Simulation summary

scalar-relativistic r2SCAN gives an isolated neutral Sr–W atom pair (lowest-lying state found, measured from the free-atom dissociation limit) (remark: not checked against measurements) an energy relative to the separated atoms at R = 0.35 Å of 9518.3 eV, an energy relative to the separated atoms at R = 0.4 Å of 6531.8 eV, an energy relative to the separated atoms at R = 0.45 Å of 4603.6 eV, an energy relative to the separated atoms at R = 0.5 Å of 3273.0 eV, an energy relative to the separated atoms at R = 0.6 Å of 1714.8 eV and an energy relative to the separated atoms at R = 0.7 Å of 974.1 eV.
scalar-relativistic LDA gives an isolated neutral Ge–I atom pair (lowest-lying state found, measured from the free-atom dissociation limit) (remark: not checked against measurements) an energy relative to the separated atoms at R = 1.3 Å of 52.38 eV, an energy relative to the separated atoms at R = 1.4 Å of 34.29 eV, an energy relative to the separated atoms at R = 1.5 Å of 21.88 eV, an energy relative to the separated atoms at R = 1.6 Å of 13.31 eV, an energy relative to the separated atoms at R = 1.8 Å of 3.325 eV and an energy relative to the separated atoms at R = 2 Å of -1.282 eV.
scalar-relativistic r2SCAN predicts that an isolated pair of neutral He and Ta atoms (lowest electronic state found, relative to the separate atoms) (remark: not checked against measurements; lacks spin-orbit coupling, which matters here) has an energy relative to the separated atoms at R = 3.25 Å of 0.053 eV.
scalar-relativistic ωB97M-V predicts that an isolated pair of neutral Br and Y atoms (lowest electronic state found, relative to the separate atoms) (remark: not checked against measurements) has an energy relative to the separated atoms at R = 2.2 Å of -3.603 eV.
scalar-relativistic CCSD(T) gives an isolated neutral Cs–Lu atom pair (lowest-lying state found, measured from the free-atom dissociation limit) (remark: not checked against measurements) an energy relative to the separated atoms at R = 1.2 Å of 137.9 eV, an energy relative to the separated atoms at R = 1.3 Å of 95.71 eV, an energy relative to the separated atoms at R = 1.4 Å of 66.73 eV, an energy relative to the separated atoms at R = 1.5 Å of 46.78 eV, an energy relative to the separated atoms at R = 1.6 Å of 33.36 eV and an energy relative to the separated atoms at R = 1.8 Å of 17.36 eV.
scalar-relativistic Hartree-Fock predicts that an isolated neutral Xe–Os atom pair (lowest-lying state found, measured from the free-atom dissociation limit) (remark: not checked against measurements) has an energy relative to the separated atoms at R = 0.9 Å of 527.0 eV, an energy relative to the separated atoms at R = 1 Å of 338.3 eV and an energy relative to the separated atoms at R = 1.1 Å of 220.7 eV.
scalar-relativistic Hartree-Fock gives an isolated neutral Cl–Hg atom pair (lowest-lying state found, measured from the free-atom dissociation limit) (remark: not checked against measurements) an energy relative to the separated atoms at R = 1.3 Å of 43.48 eV, an energy relative to the separated atoms at R = 1.4 Å of 28.69 eV, an energy relative to the separated atoms at R = 1.5 Å of 18.64 eV, an energy relative to the separated atoms at R = 1.6 Å of 11.81 eV, an energy relative to the separated atoms at R = 1.8 Å of 4.121 eV and an energy relative to the separated atoms at R = 2 Å of 0.818 eV.
scalar-relativistic ωB97M-V gives an isolated pair of neutral Cd and Hf atoms (lowest electronic state found, relative to the separate atoms) (remark: not checked against measurements) an energy relative to the separated atoms at R = 0.9 Å of 407.0 eV and an energy relative to the separated atoms at R = 1 Å of 252.7 eV.